Calculations on the reaction N-H* + Ti(C5Me5)(OMe)3 → N-Ti(C5Me5)(OMe)2* + MeOH (first ligand exchange) on NH2/NH-terminated β-Si3N4(0001) (6.0 and 6.0 nm⁻², respectively) (computational cell spanning 1.50 nm^2) with r2SCAN+rVV10 yield a length of the new titanium–nitrogen bond in the reaction product of 1.96 Å.